{"formula": "zinc blende AlN with Sr on 12.5% of the cation sites and Sn on 12.5% of the cation sites", "case": "stress-free, one quasi-random Al36Sr6Sn6N48 cell", "xc": "r2SCAN+rVV10", "mean Al charge state from Bader partitioning, positive for electron loss [e]": 2.48, "mean Sn charge state from Bader partitioning, positive for electron loss [e]": 1.95, "mean Sr charge state from Bader partitioning, positive for electron loss [e]": 1.41, "mean N charge state from Bader partitioning, positive for electron loss [e]": -2.28}
{"formula": "Al₀.₆₇Sc₀.₃₃N, layered hexagonal, buckling suppressed by constraint, Y dopant on 16.7% of cation sites", "case": "epitaxial constraint: wurtzite-phase (0001), biaxial strain -1%, single quasirandom configuration, Al₂₄Sc₁₆Y₈N₄₈", "xc": "r2SCAN+rVV10", "mean Al charge state from Bader partitioning, positive for electron loss [e]": 2.50, "mean Sc charge state from Bader partitioning, positive for electron loss [e]": 1.86, "mean Y charge state from Bader partitioning, positive for electron loss [e]": 1.94, "mean N charge state from Bader partitioning, positive for electron loss [e]": -2.19}
{"formula": "(Be, Ge)-codoped AlN in the rocksalt structure (8.33% and 8.33% of cation sites, respectively)", "case": "0 GPa, Al₄₀Be₄Ge₄N₄₈ quasirandom supercell, single configuration", "xc": "r2SCAN+rVV10", "mean Al charge state from Bader partitioning, positive for electron loss [e]": 2.54, "mean Ge charge state from Bader partitioning, positive for electron loss [e]": 2.21, "mean Be charge state from Bader partitioning, positive for electron loss [e]": 1.75, "mean N charge state from Bader partitioning, positive for electron loss [e]": -2.45}
{"formula": "layered hexagonal (held flat) AlN with Ca on 8.33% of the cation sites and Zr on 8.33% of the cation sites", "case": "clamped to the wurtzite phase's (0001) plane at +1% biaxial strain, one quasi-random Al40Ca4Zr4N48 cell", "xc": "r2SCAN+rVV10", "mean Al charge state from Bader partitioning, positive for electron loss [e]": 2.51, "mean Ca charge state from Bader partitioning, positive for electron loss [e]": 1.36, "mean Zr charge state from Bader partitioning, positive for electron loss [e]": 2.31, "mean N charge state from Bader partitioning, positive for electron loss [e]": -2.40}
{"formula": "oxygen-substituted layered hexagonal Al₀.₇₅Sc₀.₂₅N, held flat, with O on 6.25% of anion sites and charge-compensating vacancies on 2.08% of cation sites", "case": "epitaxial constraint: wurtzite-phase (0001), biaxial strain 0%, single quasirandom configuration, Al₃₅Sc₁₂N₄₅O₃", "xc": "r2SCAN+rVV10", "mean Al charge state from Bader partitioning, positive for electron loss [e]": 2.52, "mean Sc charge state from Bader partitioning, positive for electron loss [e]": 1.86, "mean N charge state from Bader partitioning, positive for electron loss [e]": -2.35, "mean O charge state from Bader partitioning, positive for electron loss [e]": -1.61}
{"formula": "layered hexagonal Al₀.₆₇Sc₀.₃₃N alloyed with Mg and Hf (4.17% and 4.17% of the cation sublattice, respectively), flat layers imposed", "case": "0 GPa, Al₂₈Sc₁₆Hf₂Mg₂N₄₈ quasirandom supercell, single configuration", "xc": "r2SCAN+rVV10", "mean Al charge state from Bader partitioning, positive for electron loss [e]": 2.51, "mean Sc charge state from Bader partitioning, positive for electron loss [e]": 1.88, "mean Hf charge state from Bader partitioning, positive for electron loss [e]": 2.35, "mean Mg charge state from Bader partitioning, positive for electron loss [e]": 1.70, "mean N charge state from Bader partitioning, positive for electron loss [e]": -2.26}